1. Ni2SiGe [P21, #4]: hybrid DFT (HSE06) (remark: doubtful: it includes the strain energy of another functional's geometry) mixing energy relative to NiSi and NiGe in the P213 structure 21.21 meV atom⁻¹